Calculated properties

r2SCAN+rVV10 gives the P-3m1 SiTe2(0001)/Pm-3n V3Ge(111) interface an ideal work of separation (W_sep) of 3.08 J m⁻², a shortest interatomic distance across the interface of 2.67 angstrom and a ΔΦ (SiTe2 relative to V3Ge) of 1.30 eV.

r2SCAN+rVV10 with HSE06 band edges gives the P63/mmc NbSe2(0001)/P43212 ZnP2(001) interface (remark: this method failed a lab check: a barrier's change between two metals on one substrate) an n-type Schottky barrier height of 1.28 eV and a p-type Schottky barrier height of 0.848 eV.

r2SCAN+rVV10 with HSE06 band edges predicts that a bilayer with BN on top of ZnPS3 (remark: this method failed a lab check: barrier for holes) has a ΔE_v (ZnPS3 relative to BN) of -0.0564 eV.

r2SCAN+rVV10 predicts that monolayer antimonene on IrTe2 has a vertical distance between the monolayer and the surface of 3.05 angstrom and a change in vacuum level upon adsorption of the 2D material of -0.777 eV.

r2SCAN+rVV10 gives the Cmcm CrB(111)/Pm-3m ThTe(110) interface an ideal work of separation (W_sep) of 2.56 J m⁻², a shortest interatomic distance across the interface of 2.45 angstrom and a ΔΦ (CrB relative to ThTe) of 2.54 eV.

r2SCAN+rVV10 with HSE06 band edges gives Pm-3m BaZrO3(100) on P63mc BeO(10-10) a ΔE_v (BaZrO3 relative to BeO) of 1.26 eV and a ΔE_c (BaZrO3 relative to BeO) of -3.66 eV.

DFT-r2SCAN gives orthorhombic ZrGe2 (zirconium digermanide) [Cmcm, No. 63] a mass per unit volume of 7.17 g/cc, an energy above the convex hull of competing phases of -43 meV atom⁻¹, an E_coh of 5.11 eV per atom and a Fermi-level density of states of 0.26 per eV per atom.

r2SCAN+rVV10 with HSE06 band edges predicts that F-43m YNiBi(110) on P42/mnm SnO2(100) has a ΔE_v (YNiBi relative to SnO2) of 3.48 eV and a ΔE_c (YNiBi relative to SnO2) of 0.845 eV.

r2SCAN+rVV10 predicts that the P63/mmc AgAlO2(10-10)/Pm-3m SrZrO3(100) interface, lattice match 2 has an ideal work of separation (W_sep) of 0.916 J m⁻², a shortest interatomic distance across the interface of 2.22 angstrom and a dipole-induced potential shift at the interface of 0.307 eV.

HSE06 with r2SCAN's spin-orbit shift predicts that BiOCl on HfNI has a calculated band gap of HfNI of 1.37 eV and a calculated band gap of BiOCl of 3.51 eV.

r2SCAN+rVV10 gives trigonal Ti6Ga2H [P-3m1, No. 164] (partner: Zn(0001), face: (0 0 1)) a W_ad on Zn(0001) (r²SCAN+rVV10) of 2.61 J m⁻² and a wetting ratio with the zinc (0001) surface calculated using r2SCAN with the rVV10 van der Waals correction of 2.196.

r2SCAN+rVV10 gives the Cmcm ScSi(111)/I-42m Cu2ZnGeS4(001) interface a shortest interatomic distance across the interface of 2.23 angstrom and a dipole-induced potential shift at the interface of -0.190 eV.

HSE06 with spin-orbit coupling where it matters, over all directions gives tetragonal MgHgSe2 [I-42d, No. 122] an effective mass of electrons of 0.15 m_e.

r2SCAN+rVV10 gives the Pnma Co2Si(101)/R-3m Bi2Te3(0001) interface (remark: this method failed a lab check: work of separation) an ideal work of separation (W_sep) of 1.71 J m⁻².

r2SCAN+rVV10 with HSE06 band edges predicts that Pbcn MgNb2O6(110) on I4/mmm Ba2ZrS4(001) has a ΔE_v (MgNb2O6 relative to Ba2ZrS4) of -1.85 eV and a ΔE_c (MgNb2O6 relative to Ba2ZrS4) of 1.97 eV.

r2SCAN+rVV10 with HSE06 band edges gives monolayer PbI2 on ZrN(100) (remark: the sheet didn't stay whole; this method failed a lab check: a barrier's change between two contacts, against spectra) a p-type Schottky barrier height of 1.28 eV.

HSE06 + SOC predicts that In0.375Al0.625As/Al0.25Ga0.75As0.25Sb0.75 on InP(001) has a ΔE_c (Al0.25Ga0.75As0.25Sb0.75 relative to In0.375Al0.625As) of 0.236 eV, a ΔE_v (In0.375Al0.625As relative to Al0.25Ga0.75As0.25Sb0.75) of -0.848 eV, a calculated band gap of In0.375Al0.625As of 1.61 eV and a calculated band gap of Al0.25Ga0.75As0.25Sb0.75 of 0.999 eV.

r2SCAN+rVV10 predicts that R-3m BaGeF6(11-20) on R-3 BaSnF6(11-20) has an ideal work of separation (W_sep) of 0.820 J m⁻², a shortest interatomic distance across the interface of 2.69 angstrom and a dipole-induced potential shift at the interface of 0.0740 eV.

r2SCAN+rVV10 with HSE06 band edges predicts that Pnma Bi2S3(100) on I41/amd Mg2NF(101) has a ΔE_v (Bi2S3 relative to Mg2NF) of -1.23 eV and a ΔE_c (Bi2S3 relative to Mg2NF) of -3.27 eV.

HSE06 + SOC predicts that Ge/AlAs0.9375P0.0625 on Ge(110) has a ΔE_v (Ge relative to AlAs0.9375P0.0625) of 1.29 eV, a calculated band gap of Ge of 0.716 eV and a calculated band gap of AlAs0.9375P0.0625 of 1.98 eV.

r2SCAN+rVV10 gives F-43m ZnS(110) on I-42m Ag2ZnSnS4(001), fit 2 an ideal work of separation (W_sep) of 0.367 J m⁻², a shortest interatomic distance across the interface of 2.50 angstrom and a dipole-induced potential shift at the interface of -0.0471 eV.

r2SCAN+rVV10 predicts that the P42/nmc HfO2(001)/P-43m Cu3TaSe4(100) interface has a shortest interatomic distance across the interface of 1.90 angstrom.

r2SCAN+rVV10 gives ZrTiSe4 in bilayer form a perpendicular interlayer spring constant per unit area (k_⊥) of 63.8 GPa/nm, an in-plane interlayer spring constant per unit area (k_∥) of 19.6 GPa/nm and an interlayer gap between outermost atomic planes of 3.00 angstrom.

r2SCAN+rVV10 with HSE06 band edges predicts that monolayer GaSe on Al(110) (remark: this method failed a lab check: a barrier's change between two contacts, against spectra) has an n-type Schottky barrier height of 0.639 eV and a p-type Schottky barrier height of 2.35 eV.

a dielectric-dependent hybrid + SOC gives the Ba0.5Sr0.5TiO3/KTaO3 heterojunction, coherently strained to (001)-oriented K0.5Ag0.5TaO3 a ΔE_v (Ba0.5Sr0.5TiO3 relative to KTaO3) of 0.438 eV, a calculated band gap of Ba0.5Sr0.5TiO3 of 3.28 eV and a calculated band gap of KTaO3 of 3.81 eV.

r2SCAN+rVV10 with HSE06 band edges predicts that the Pnma Ni2Si(100)/C2/c SrSiO3(11-1) interface (remark: this method failed a lab check: a barrier's change between two metals on one substrate) has an n-type Schottky barrier height of 2.20 eV and a p-type Schottky barrier height of 4.26 eV.

r2SCAN+rVV10 gives the Pmmm KAuO2(010)/P4mm BaTiO3(110) interface an ideal work of separation (W_sep) of 0.366 J m⁻², a shortest interatomic distance across the interface of 2.52 angstrom and a dipole-induced potential shift at the interface of -1.75 eV.

r2SCAN+rVV10 predicts that the Fm-3m HgF2(111)/F-43m GaAs(111)A interface, lattice match 3 has an ideal work of separation (W_sep) of 2.24 J m⁻², a shortest interatomic distance across the interface of 1.80 angstrom and a dipole-induced potential shift at the interface of 1.35 eV.

r2SCAN+rVV10 gives TiN(001) on Sr-ended SrZrO3(010) (orthorhombic perovskite structure) an interface distance d_int of 2.31 angstrom.

r2SCAN+rVV10 with HSE06 band edges predicts that Fm-3m RbBr(100) on P42/mnm SnO2(100) has a ΔE_v (RbBr relative to SnO2) of 0.464 eV and a ΔE_c (RbBr relative to SnO2) of 2.97 eV.

DFT-r2SCAN gives monoclinic Mg2CdSe3 [Cc, No. 9] a mass per unit volume of 4.07 g/cc, an energy above the convex hull of competing phases of 4 meV atom⁻¹ and an E_coh of 3.24 eV per atom.

DFT-r2SCAN predicts that a Sr3Ta/a-SiO2 stack (remark: a learned potential made the glass) has an effective gate work function φ_m,eff of 2.72 eV and a vacuum work function of the separated metal slab of 2.51 eV.